Simulation summary

Within r²SCAN+U, orthorhombic CaVO₃ is found to have a calculated min. direct gap of 0.50 eV.
B1 Gd3 Si5 in P6̄2m was studied in PBE, where its modulus of rigidity equals 39 GPa and its tensile modulus equals 104 GPa.